[TASK] V_O near an interface of HfO₂/SiO₂/Si(001), 1.6 Å into the amorphous SiO2 from interface 2, the first interface of SiO2 with HfO2, at a site bonded to 2 Si (remark: one site in one model; shallow levels aren't counted): most stable charge state over the full Si bandgap = 0.00 e
[DFT-r2SCAN] tantalum arsenide (I4₁md), unsupported Ø 1.24 nm nanowire with [100] axial orientation, made, 24 atoms per unit cell, composition Ta₁₂As₁₂ (remark: not checked against measurements; partly reconstructed from the ideal cut; magnetic here, unlike the bulk, perhaps spuriously): E − E_bulk per atom at 0 K = 0.684 eV per atom, excess energy normalized by the nominal surface area at 0 K = 1.96 J m-2
[(RPA+rSE)@PBEsol//r2SCAN+rVV10] initially bare β-Si3N4(10-10), after adsorbing 4.5 HCl per nm², reaction HCl(g) → HCl(surface, split or whole), 1.32 nm² cell (remark: not checked against measurements; a rebuilt layer, which a real surface needn't reach): mean energy of reaction for building up this coverage from zero = -3.63 eV
[HISS] monoclinic hafnium oxide (P2₁/c), Br incorporated on the O sublattice (BrO), O site, CN = 3 (Hf), d_avg = 2.08 Å, M = 0 μB (q = +1), 1 μB (q = 0) (remark: such values missed their lab check): vertical photoionisation energy for electron release from charge state 0 = 1.67 eV
[r2SCAN+rVV10] amorphous Al3O3N, one H2 molecule, at one cell's lowest site, centred 2.21 Å from the nearest atom of the undisturbed glass, closest contact H to Al 2.21 Å, at rest (remark: a learned potential made the glass; for the intact gas, which may also react with the glass): q_Bader(molecule) = -0.03 e, length of the intramolecular bond (r_intra) = 0.747 angstrom, largest atomic displacement u_max (glass atoms only) = 0.22 angstrom, deformation energy of the glass = 0.08 eV
[harmonic transition-state theory on rev-vdW-DF2] reaction Rh(cod)(Cp)* → Rh(cyclo[CH2CH2CHCHCH2CHCHCH])(Cp)* + H* on Rh(111) precovered with 3.8 NH per nm², 1.57 nm² cell, cod: 1,5-cyclooctadiene (remark: this method missed its lab check on clean surfaces' barriers; any barrier to entering the layer is left out; may be too fast, as any rise to the separated fragments isn't counted): log10 of the reactive sticking probability at 300 °C, assuming no blocking by the layer = -0.7
[r2SCAN + Boltzmann transport] δ-Pd₂Al₃ (remark: this method missed its lab check): ρ_ph along the a axis at 373 K = 7.27 μΩ-cm, ρ_c(373 K), phonon-limited = 10.1 μΩ-cm, direction-averaged phonon-limited resistivity at 373 K = 8.02 μΩ-cm
[LAK on r2SCAN geometries] a-In-Zn-O (cation ratio In:Zn = 2:1), O atom (bonded to 2 In and 2 Zn; 2.66 Å from the defect) at interstitial H (charge -1; as H on metal; nearest metals Zn at 1.6 Å, Zn at 1.7 Å, In at 3.0 Å, Zn at 3.3 Å and In at 3.4 Å) (remark: such values missed their lab check; a learned potential made the glass; usually not the lowest form at this charge; the sign means little, as η is near 1): ¹⁷O quadrupolar coupling constant C_Q = 2.83 MHz
[ωB97M-V//ωB97X-D3(BJ)] gas-phase dissociation HfCl(NMe2)⁻ → Hf(NMe2) + Cl⁻ (remark: not checked against measurements): ΔE of dissociation at 0 K = 2.21 eV
[r2SCAN+rVV10] one Ca atom on a free-standing pristine SnS₂ monolayer with the octahedral 1T structure, at the global energy minimum: distance from the sheet's mid-plane = 0.46 angstrom, QTAIM charge of Ca = 1.48 e, Hirshfeld magnetic moment of Ca = 0.00 Bohr magnetons, net magnetic moment (spin) = 0 Bohr magnetons, r_min(Ca–S) = 2.68 angstrom
[r2SCAN+rVV10 on r2SCAN geometries] Rh_i in a-SiN:H ([H] = 20 at.%), charge state -1, E_F at midgap, averaged over the lowest-energy site of each cell (remark: not checked against measurements; the glass is a bond-switching model; the glass settled further in some cells): insertion energy relative to bulk Rh = 1.23 eV, E_sol (ref. free Rh atom) = -4.56 eV
[r2SCAN with HSE06 band edges] YAG (YAG), Zn interstitial (Znᵢ), best-case growth conditions for incorporation, μ_Zn = 0 eV with the elemental standard state as zero (remark: a lower state may be missing; not checked against measurements): ΔE_f(q = +2) with the Fermi energy at the VBM = -3.13 eV, ΔE_f(q = +1) with the Fermi energy at the VBM = 2.20 eV, ΔE_f(q = 0) with the Fermi energy at the VBM = 7.54 eV, ΔH_f (E_F = E_VBM + E_g/2) = 3.12 eV
[ωB97M-V/SMD//B3LYP-D4] Si–O bond cleavage in Si(OSiH₃)F₂-OSiH₃ (a cluster model of SiO₂) by HF together with H₃O⁺ in aqueous solution, 3 extra explicit H2O, [preassociated etchant] = 1 M, associative mechanism (remark: this method missed its lab check): ΔE_elec of the product complex vs. separated reactants = -35.3 kJ mol⁻¹
[ωB97X-D3(BJ)] gaseous CCl2Br2⁻, doublet, anion of: dibromodichloromethane: minimum Hirshfeld spin population on any Br atom = 0.07, maximum Hirshfeld spin population on a single Br atom = 0.32
[ωB97M-V//ωB97X-D3(BJ)] gaseous RhMe(CO)4, name: tetracarbonyl(methyl)rhodium (remark: the ion is at best metastable): C 2p character of the excess-electron orbital in the relaxed anion = 51 %, O 2p character of the excess-electron orbital in the relaxed anion = 20 %, Rh 4d character of the excess-electron orbital in the relaxed anion = 16 %, C 2s character of the excess-electron orbital in the relaxed anion = 9 %, portion of the geometry-optimised anion's extra-electron orbital falling outside the shells occupied in the free atoms = 4 %, rms radius of the anion orbital holding the extra electron after geometry relaxation = 2.2 angstrom
[transition-state theory on r2SCAN+rVV10] hydrogen-terminated silicon (110) surface with one H atom on each topmost Si, reaction Si-H* + PCl3 → Si-PCl2* + HCl, 1.25 nm² slab cell, gas phase at 10 Pa (remark: this method missed its lab check on sticking probabilities; with estimated vibrations): log10(r_net / s⁻¹) per site at 150 °C, competing reactions neglected = -20.0, log10(r_net / s⁻¹) per site at 250 °C, competing reactions neglected = -16.0, log10(r_net / s⁻¹) per site at 350 °C, competing reactions neglected = -13.3, log10(r_net / s⁻¹) per site at 450 °C, competing reactions neglected = -11.3